First-principles data

rhombohedral Pb3Ge2Te5 (space group R-3m) (+2% biaxial strain in the (10-10) plane) was studied in DFT-PBEsol (remark: doubtful: the gap is so narrow that the bands may be inverted), where its hole mass (harmonic mean over directions) equals 0.103 m_e.
Within PBE+D3(BJ), hexagonal InNbS4 (space group P-6m2) is found to have a lattice constant a of 3.400 Å, a lattice constant c of 12.07 Å, a density of 4.614 g/cm³, a mean distance to the nearest neighbour of 2.546 Å, a shortest distance from Nb to its first shell of neighbours of 2.490 Å and a longest distance from Nb to its first shell of neighbours of 2.490 Å.